First-principles data

Calculations on Rb2NaTaSe4 in Fddd with r2SCAN+rVV10 yield a shortest Ta–Se bond length of 2.40 Å, a shortest Na–Se bond length of 2.75 Å and a shortest Rb–Se bond length of 3.61 Å. Calculations on K1 N2 O6 Rb1 in #15 with DFT-r2SCAN yield a shortest N–O bond length of 1.25 Å, a shortest K–O bond length of 2.71 Å and a shortest Rb–O bond length of 2.96 Å. With DFT-r2SCAN, we obtain for C1 Fe1 La2 Mg1 in #123 a shortest Fe–C bond length of 1.90 Å, a shortest La–C bond length of 2.73 Å and a shortest La–Mg bond length of 3.33 Å. Calculations on Mo2 Sc1 W1 in #44 with DFT-r2SCAN yield a Mo–Mo nearest-neighbor distance of 2.68 Å, a shortest W–Mo bond length of 2.69 Å and a shortest Sc–Mo bond length of 2.79 Å. Calculations on Cd1 Np1 O6 Ra2 in #225 with r2SCAN+U yield a shortest Np–O bond length of 2.06 Å, a shortest Cd–O bond length of 2.28 Å and a shortest Ra–O bond length of 3.08 Å. Calculations on Mo1 Pd1 Ti4 in #123 with DFT-r2SCAN yield a shortest Ti–Mo bond length of 2.70 Å and a shortest Ti–Pd bond length of 2.74 Å. With DFT-r2SCAN, we obtain for Al3 C3 V2 W4 in #15 a shortest V–C bond length of 2.03 Å, a shortest W–C bond length of 2.09 Å and a shortest W–Al bond length of 2.75 Å. With r2SCAN+U, we obtain for Am1 Ba1 Cu1 Fe1 O5 in #99 a shortest Fe–O bond length of 1.85 Å, a shortest Cu–O bond length of 1.96 Å, a shortest Am–O bond length of 2.44 Å and a shortest Ba–O bond length of 2.78 Å. With DFT-r2SCAN, we obtain for In3 Pd1 Pt2 Sc3 in #189 a shortest Pd–In bond length of 2.69 Å, a shortest Pt–In bond length of 2.80 Å and a shortest Sc–Pt bond length of 2.89 Å. Calculations on Rh3PdB2 in C2/m with DFT-r2SCAN yield a shortest Rh–B bond length of 2.05 Å and a shortest Pd–B bond length of 2.19 Å. Calculations on Au9 Pt3 Sr1 in #12 with DFT-r2SCAN yield a shortest Pt–Au bond length of 2.71 Å, an Au–Au nearest-neighbor distance of 2.72 Å and a shortest Sr–Au bond length of 3.18 Å. Calculations on B1 Li1 in #194 with DFT-r2SCAN yield a B–B nearest-neighbor distance of 1.55 Å and a shortest Li–B bond length of 2.32 Å. With DFT-r2SCAN, we obtain for VO(AsO4) in Pna21 a shortest V–O bond length of 1.62 Å and a shortest As–O bond length of 1.64 Å. Calculations on Co1 Ni5 in #12 with DFT-r2SCAN yield a Co–Co nearest-neighbor distance of 2.45 Å and a Ni–Ni nearest-neighbor distance of 2.45 Å. With r2SCAN+U, we obtain for Fe2 O8 Sr3 Y1 in #8 a shortest Fe–O bond length of 1.86 Å, a shortest Y–O bond length of 2.16 Å and a shortest Sr–O bond length of 2.39 Å. With r2SCAN+U, we obtain for Ag1 Cl6 In1 Mn1 in #102 a shortest In–Cl bond length of 2.53 Å, a shortest Mn–Cl bond length of 2.55 Å and a shortest Ag–Cl bond length of 2.70 Å.